{"formula": "amorphous InGaZnO4 generated with a cooling rate of 3 K/ps", "case": "Zn atom (bonded to 3 O; to 4 O without the defect; 1.93 Å from the defect) at an O vacancy (charge 0; the missing O was bonded to 1 Ga and 2 Zn; nearest metals Zn at 1.5 Å, Ga at 1.7 Å, Zn at 1.9 Å, Zn at 3.2 Å and Zn at 3.5 Å)", "xc": "r²SCAN", "remark": "not checked against measurements; a learned potential made the glass; with the core hole its sign may differ", "initial-state Zn 1s binding energy relative to the average for zinc in the defect-free film [eV]": 0.99, "change in the atom's initial-state Zn 1s binding energy on introducing the defect [eV]": 0.96}
{"formula": "amorphous 1:1:4 indium-gallium-zinc oxide", "case": "Zn atom (bonded to 4 O; 2.80 Å from the defect) at an O vacancy holding one H (charge +1; as H on metal; the missing O was bonded to 4 Zn; nearest metals Zn at 1.9 Å, Zn at 2.1 Å, Zn at 2.4 Å, Zn at 2.8 Å and Zn at 2.9 Å)", "xc": "r²SCAN", "remark": "not checked against measurements; a learned potential made the glass; without the cell's charged background, about 0.2 eV higher per unit of positive charge; with the core hole its sign may differ", "initial-state Zn 1s binding energy relative to the average for zinc in the defect-free film [eV]": 0.38, "change in the atom's initial-state Zn 1s binding energy on introducing the defect [eV]": 0.08}
{"formula": "amorphous 1:1:2 indium-gallium-zinc oxide", "case": "Zn atom (bonded to 4 O; 1.79 Å from the defect) at an O vacancy (charge +2; the missing O was bonded to 1 In, 1 Ga and 2 Zn; nearest metals Zn at 1.8 Å, In at 2.3 Å, Zn at 2.5 Å, Zn at 3.0 Å and Ga at 3.1 Å)", "xc": "r²SCAN", "remark": "not checked against measurements; a learned potential made the glass; includes a lasting rearrangement of the glass; without the cell's charged background, about 0.2 eV higher per unit of positive charge; with the core hole its sign may differ", "initial-state Zn 1s binding energy relative to the average for zinc in the defect-free film [eV]": 0.34, "change in the atom's initial-state Zn 1s binding energy on introducing the defect [eV]": 0.35}
{"formula": "amorphous indium zinc oxide with an atomic In:Zn ratio of 1:2", "case": "Zn atom (bonded to 4 O; 3.41 Å from the defect) at an O vacancy holding two H (charge 0; as two H on metals; the missing O was bonded to 2 In and 2 Zn; nearest metals Zn at 1.9 Å, In at 2.1 Å, In at 2.2 Å, Zn at 3.0 Å and Zn at 3.3 Å)", "xc": "r²SCAN", "remark": "not checked against measurements; a learned potential made the glass; with the core hole its sign may differ", "initial-state Zn 1s binding energy relative to the average for zinc in the defect-free film [eV]": 0.19, "change in the atom's initial-state Zn 1s binding energy on introducing the defect [eV]": 0.04}
{"formula": "amorphous Ga-Zn oxide (Ga:Zn = 1:5)", "case": "Zn atom (bonded to 4 O; 3.92 Å from the defect) at an O vacancy holding one H (charge +1; as H on metal; the missing O was bonded to 1 Ga and 2 Zn; nearest metals Ga at 1.9 Å, Zn at 2.0 Å, Zn at 2.6 Å, Zn at 2.8 Å and Zn at 2.9 Å)", "xc": "r²SCAN", "remark": "not checked against measurements; a learned potential made the glass; includes a lasting rearrangement of the glass; without the cell's charged background, about 0.2 eV higher per unit of positive charge; with the core hole its sign may differ", "initial-state Zn 1s binding energy relative to the average for zinc in the defect-free film [eV]": -0.85, "change in the atom's initial-state Zn 1s binding energy on introducing the defect [eV]": -0.01}
{"formula": "amorphous In-Zn oxide (In:Zn = 1:3)", "case": "Zn atom (neighbours O at 1.87, 1.87 and 1.89 Å; nearest metal Zn at 3.10 Å; 2.71 Å from the defect) at an O vacancy (charge +2; the missing O was bonded to 1 In and 3 Zn; nearest metals Zn at 2.0 Å, Zn at 2.3 Å, In at 2.6 Å, Zn at 2.7 Å and Zn at 3.3 Å)", "xc": "r²SCAN", "remark": "not checked against measurements; a learned potential made the glass; without the cell's charged background, about 0.2 eV higher per unit of positive charge; with the core hole its sign may differ", "initial-state Zn 1s binding energy relative to the average for zinc in the defect-free film [eV]": 0.38, "change in the atom's initial-state Zn 1s binding energy on introducing the defect [eV]": 0.53}